Within DFT (PBEsol), nitrogen atom occupying an interstitial hole at the Σ3 (112)[1-10] symmetric tilt CSL boundary in CsCl-structure IrAl (one solute atom per 0.88 nm²) (remark: not checked against measurements) is found to have a segregation energy from an interstitial site in bulk IrAl (negative if bound) (most stable site) of -1.96 eV.